First-principles data

Within r2SCAN+rVV10, the Wulff shape of brookite (Pbca) TiO2 (long axis a, with water at a chemical potential of -1.5 eV from a free molecule's energy at 0 K, built from the faces (001), (010), (100), (111), (210)) (remark: not checked against measurements) is found to have an area share of the (210) faces of 33 %, an area share of the (111) faces of 51 %, an area share of the (001) faces of 6 %, an area share of the (010) faces of 6 % and an area share of the (100) faces of 4 %.

Within r2SCAN+rVV10, the Wulff shape of antipolar orthorhombic (Pbca) Hf0.5Zr0.5O2 (long axis a, bare, built from the faces (001), (010), (011), (100), (201), (210), (211)) (remark: not checked against measurements) is found to have an area share of the (210) faces of 0.0 %.

the Wulff shape of antipolar orthorhombic (Pbca) HfO2 (long axis a, with water at a chemical potential of -1.0 eV from a free molecule's energy at 0 K, built from the faces (001), (010), (011), (100), (201), (210), (211)) was studied in r2SCAN+rVV10 (remark: not checked against measurements), where its area share of the (210) faces equals 0.0 %.